corundum (aluminium oxide), Ga dopant on an Al site neighboring a C dopant on an Al site, defect charge of +1 by r2SCAN meta-GGA → Bader charge of O (one atom 2.7 Å from the defect's centre, the higher in value of 2 sorts there) -1.39 e, Bader charge of O (one atom 2.8 Å from the defect's centre) -1.61 e, Bader charge of Al (one atom 2.9 Å from the defect's centre) 2.52 e, Bader charge of Al (one atom 3.0 Å from the defect's centre) 2.52 e, Bader charge of O (one atom 3.1 Å from the defect's centre) -1.68 e, Bader charge of O (one atom 3.2 Å from the defect's centre) -1.65 e
alpha-quartz silicon dioxide (P3_221, No. 154), H interstitial defect neighboring a Mg dopant on a Si site, charge -1, atom: O with 1 Si at 1.56 Å and 1 Mg at 1.84 Å, 1.8 Å from the defect by r2SCAN meta-GGA → Bader charge of O (ground state) -1.59 e, change in the Bader charge of O (from the perfect crystal) 0.03 e